Task: estimate the HSE result for the (100) Ca₂CdAsBi surface (Cmc2₁, No. 36) (8.9 Å thick film).
Answer: surface energy 0.7 J m-2

Task: estimate the r²SCAN result for the (11-20) TiV₂C₂ surface (R-3m, No. 166) (7.3 Å thick film).
Answer: surface energy 3.5 J m-2